Calculated properties

* titanium-doped R3m InGaZnO4 with a dopant concentration of 1.4×10²¹ cm⁻³ (11.1% of the zinc sites), crystalline, separate Ga and Zn layers, periodic dopants (q = 0), undoped r2SCAN cell, w/o SOC: r2SCAN meta-GGA (remark: not checked against measurements; dopant states pin the Fermi level, so the carrier count is an estimate) mean energy of the lowest majority-spin Ti d level in the conduction band (above the valence band edge) 3.31 eV, bottom of the lowest majority-spin Ti d level in the conduction band (above the valence band edge) 3.29 eV, top of the lowest majority-spin Ti d level in the conduction band (above the valence band edge) 3.33 eV, lowest majority-spin Ti d-level occupancy in the CB 80 %, share on Ti of the lowest majority-spin Ti d level in the conduction band 84 %
* heavily titanium-doped β-Ga2O3 (C2/m) with dopants occupying 4.17% of the gallium sites (1.6×10²¹ atoms/cm³), periodically repeated neutral dopants, site with 6 O neighbors and point symmetry m, r2SCAN lattice constants of the pristine host, no SOC: TASK on r2SCAN geometries (remark: not checked against measurements) mean energy of the lowest majority-spin Ti d level in the conduction band (above the valence band edge) 5.10 eV, bottom of the lowest majority-spin Ti d level in the conduction band (above the valence band edge) 4.95 eV, top of the lowest majority-spin Ti d level in the conduction band (above the valence band edge) 5.27 eV, lowest majority-spin Ti d-level occupancy in the CB 0.0 %, share on Ti of the lowest majority-spin Ti d level in the conduction band 85 %